Simulation summary

r2SCAN+rVV10 run on C8H6BrN3O2 (P-1, #2) finished: hole effective mass at 12° from the c axis = 2.1 m_e, mh at 13° to the (100) plane normal = 2.5 m_e, effective mass of holes at 3° to the ac-plane normal = 21 m_e